ωB97M-V//ωB97X-D3(BJ) gives gaseous AsO(OH)2 (name: dihydroxooxoarsenic) (remark: spin-contaminated) a contribution of oxygen 2p atomic orbitals to the molecular orbital that loses an electron on vertical ionization of 47 %, a contribution of arsenic 4p atomic orbitals to the molecular orbital that loses an electron on vertical ionization of 25 % and a contribution of arsenic 4s atomic orbitals to the molecular orbital that loses an electron on vertical ionization of 22 %.